Simulation summary

| formula | space group | system | method | workfunction [eV] |
|---|---|---|---|---|
| Ta-W-Mo compound Ta2WMo8 | C2/m | (001) surface plane, 13.6 Å thin film | r²SCAN | 3.69 |
| D019 MoIr3 (0001) | - | 8.7 Å thin film | HSE | 5.44 |
| Nb-Pd compound NbPd | P4/mmm | (110) surface plane, 5.9 Å thin film | TASK | 3.90 |
| Ca5Zn4Ge (calcium zinc germanide) | P4/mmm | (110) surface plane, 10.1 Å thin film | r²SCAN | 3.13 |